## Sn3SeSTe in C2/c
DFT (PBEsol) results
E_form: -0.36 eV atom⁻¹

## Ta7NbC4 in Pm
vdW-DF2 results
remark: doubtful: it includes the strain energy of another functional's geometry
E_form: -0.55 eV atom⁻¹

## MgIn2Ga in I-4m2
MACE-MPA-0 (machine-learned potential) results
E_form: -0.04 eV atom⁻¹

## Ga3PAsSb in P3m1, P3m1 order with 25% unlike pairs
r2SCAN meta-GGA results
E_form: -0.34 eV atom⁻¹

## W2ReS4Te2 in P3m1
r2SCAN+D3(BJ) results
remark: doubtful: it includes the strain energy of another functional's geometry
E_form: -0.55 eV atom⁻¹

## VTi2Si2C5 in P3m1
AM05 results
E_form: 0.02 eV atom⁻¹

## Cs5AuAsP in R-3m, R-3m ordering, 0% unlike pairs
DFT (PBEsol) results
E_form: -0.38 eV atom⁻¹

## BaLa2ZnS5 in I4/mcm
vdW-DF-C09 results
remark: doubtful: it includes the strain energy of another functional's geometry
E_form: -2.16 eV atom⁻¹

## Na2PbZn2S4 in C2/m
HSE06 hybrid DFT results
E_form: -0.87 eV atom⁻¹

## NbMoCo6 in P-6m2
DFT-LDA results
remark: doubtful: it includes the strain energy of another functional's geometry
E_form: -0.18 eV atom⁻¹

## YbAg2P2 in P-3m1
r2SCAN meta-GGA results
E_form: -0.51 eV atom⁻¹

## Cd4MgSTe4 in Cm
DFT (PBEsol) results
E_form: -0.52 eV atom⁻¹

## As2O2Se in I4/mmm
RPA@r2SCAN results
E_form: -0.50 eV atom⁻¹

## Sn2Ge3C in P3m1
BLYP results
remark: doubtful: it includes the strain energy of another functional's geometry
E_form: 0.46 eV atom⁻¹

## TiNb2Si3Ge3 in C2
HSE06 hybrid DFT results
E_form: -0.50 eV atom⁻¹

## Ti2MoSe2Te4 in P3m1
r2SCAN+rVV10 results
remark: doubtful: it includes the strain energy of another functional's geometry
E_form: -0.69 eV atom⁻¹

## Co4MgIn3 in P4/mmm
DFT-LDA results
remark: doubtful: it includes the strain energy of another functional's geometry
E_form: 0.06 eV atom⁻¹

## MnRhNiAl in Pmmm
HSE06 hybrid DFT results
remark: doubtful: it relaxed to a cell whose proportions differ from the given one's by over 8%
E_form: -0.79 eV atom⁻¹

## HfWV2C4 in C2/m
DFT (PBEsol) results
E_form: -0.46 eV atom⁻¹

## W2MoSi2 in P4/mbm
r2SCAN+SOC results
E_form: -0.04 eV atom⁻¹

## Y2OsNiGe4 in Amm2
HSE06 hybrid DFT results
E_form: -0.62 eV atom⁻¹

## Sn3ZrO in Pm-3m
rMS-RPBEl results
E_form: -0.33 eV atom⁻¹

## BaP2O6 in C2/c
N12 results
remark: doubtful: it includes the strain energy of another functional's geometry
E_form: -2.48 eV atom⁻¹

## Co2FePtNi2 in P4mm
DFT-LDA results
remark: doubtful: it includes the strain energy of another functional's geometry
E_form: 0.03 eV atom⁻¹

## Co7Al in Fm-3m
r2SCAN meta-GGA results
E_form: -0.10 eV atom⁻¹

## CSe2 in Pa-3
MACE-MPA-0 (machine-learned potential) results
remark: doubtful: it includes the strain energy of another functional's geometry
E_form: 1.52 eV atom⁻¹

## CdBr2, freestanding sheet
PET-MAD-S 1.6 (machine-learned potential) results
E_form: -1.16 eV atom⁻¹

## CsRbCd2SbP in P-3m1
PET-OMat-S (machine-learned potential) results
E_form: -0.32 eV atom⁻¹

## Ag2CuSiSTe3 in Cm
HSE06 hybrid DFT results
remark: doubtful: it includes the strain energy of another functional's geometry
E_form: -0.20 eV atom⁻¹

## Sc3Al2Ga2N7 in R3m
HSE06 hybrid DFT results
E_form: -1.27 eV atom⁻¹

## ScAu2Zn in Fm-3m
DFT-LDA results
E_form: -0.67 eV atom⁻¹

## Sr3AlO4F in I4/mcm
DFT (PBEsol) results
E_form: -3.11 eV atom⁻¹